Calculations on the etch step (*O)3Si(OH) + HF(g) → (*O)3SiF + H2O(g) (HF replacing OH) on amorphous SiO2 with 4.1 OH per nm² (at a site where one Si atom starts bonded to O at 1.59, O at 1.61, O at 1.64, O at 1.65 Å, 1.45 nm² cell) with ωB97M-V//r2SCAN+rVV10 with a CCSD(T) cluster correction (remark: r2SCAN+rVV10 missed its lab check on barriers; a lower path may exist; one patch of a glass that a learned potential made; one site of one small amorphous model; the surface is metastable, as it has a lower form) yield an activation barrier (from the adsorbed state) of 1.63 eV, a transition-state energy (relative to the separated reactants) of 1.03 eV and a reverse barrier (from the adsorbed products) of 1.85 eV. With r2SCAN+rVV10, we obtain for the reaction P (adatom) + Si (top layer) → P (top layer) + Si (adatom) (an adatom's exchange into the top layer) on clean, fully strained Si0.5Ge0.5(001)-2×1, lattice-matched in plane to Si (strain −2.0%) (2.36 nm² cell) (remark: not checked against measurements; one random arrangement of the alloy) an activation barrier of 1.11 eV, a reverse barrier of 0.97 eV and an overall barrier (largest rise from any state to a later one) of 1.11 eV. With HSE06-D3(BJ)//r2SCAN+rVV10, we obtain for the reaction GeH3CH3(g) → GeH2CH3* + H* (dissociative adsorption) at neighbouring atoms of two dimers in one row (bare Si and bare Si) on bare silicon (001) wafer surface, 2×1 reconstructed (2.36 nm² cell) (remark: r2SCAN+rVV10 missed its lab check on barriers) an activation barrier (from the adsorbed state) of 0.53 eV and a transition-state energy (relative to the separated reactants) of -0.22 eV. With r2SCAN+rVV10, we obtain for the ligand transfer O* + Hacac → O-H* + acac*, which hands acac to a top Hf atom (originally bonded to 6 O) on bare monoclinic HfO2(-111) (1.31 nm² cell) (remark: not checked against measurements; no saddle was found; the barrier from the intact adsorbed state is unknown) an activation barrier (from the start of the path) of 0.00 eV. With HSE06-D3(BJ)//r2SCAN+rVV10, we obtain for the reaction Ge2H6(g) → GeH3* + GeH3* (dissociative adsorption) at two neighbouring rebonded atoms at a step's foot (bare Ge and bare Ge) on Si(001)-(2×1):H surface with SB steps of the rebonded type, bare only at the reaction site (4.73 nm² cell) (remark: r2SCAN+rVV10 missed its lab check on barriers) an activation barrier (from the adsorbed state) of 0.53 eV, a transition-state energy (relative to the separated reactants) of -0.18 eV and a reverse barrier of 2.43 eV. Calculations on the etch step (*N)2SiF2 + HF(g) + NH3(g) → (*N)SiF3 + *NH + NH3(g) (HF breaking the Si-N back bond, with NH3 as the proton's relay; once the site has reacted with 1 HF; the site also has a dative bond to *NH2) on β-Si3N4(0001) surface with 6.0 OH groups and 6.0 NH groups per nm² (1.50 nm² cell) with r2SCAN+rVV10 (remark: this method missed its lab check on barriers; a higher saddle may lie on the way; a lower adsorbed state, with the proton already passed, may exist; a lower path may exist; a proton is already shared or passed in the adsorbed state; the saddle covers only a later part of the step; the surface is metastable, as it has a lower form) yield an activation barrier (from the adsorbed state) of 1.68 eV. With HSE06-D3(BJ)//r2SCAN+rVV10, we obtain for the etch step (*Ge)2(*GeCl)GeCl + H2O(g) → (*Ge)2GeCl(OH) + *GeHCl (H2O breaking the Ge-Ge dimer bond) on (2×1)-reconstructed Ge(100) surface with each dimer atom capped by a single Cl (1.28 nm² cell) (remark: r2SCAN+rVV10 missed its lab check on barriers) an activation barrier (from the adsorbed state) of 1.36 eV, a transition-state energy (relative to the separated reactants) of 1.05 eV, a reverse barrier of 0.35 eV and an overall barrier (largest rise from any state to a later one) of 1.36 eV. With r2SCAN+rVV10, we obtain for the reaction Ga(CH3)3(g) + NH2* → NH(Ga(CH3)2)* + CH4(g) (exchange with a surface group; the two bonds swap partners) at a surface Ga atom on GaN(0001) surface with spectator H adatoms away from the reaction site (H on three top atoms in four, a neighbouring Ga bears H, 1.05 nm² cell) (remark: not checked against measurements; other bonds change too; the surface rearranged as it relaxed) an activation barrier (from the start of the path) of 2.22 eV, a transition-state energy (relative to the separated reactants) of 0.21 eV and a reverse barrier (from the adsorbed products) of 1.35 eV. With r2SCAN+rVV10, we obtain for the reaction Mg(C5H5)2(g) → MgC5H5* + C5H5* (dissociative adsorption; MgC5H5 goes to the P atom and C5H5 to the Ga atom) at two bonded surface atoms (bare Ga and bare P) on GaP(110) surface without adsorbates (1.25 nm² cell) (remark: this method missed its lab check on barriers; the saddle covers only part of the step) an activation barrier (from the adsorbed state) of 1.24 eV, a transition-state energy (relative to the separated reactants) of 0.03 eV, a reverse barrier of 0.67 eV and an overall barrier (largest rise from any state to a later one) of 1.24 eV.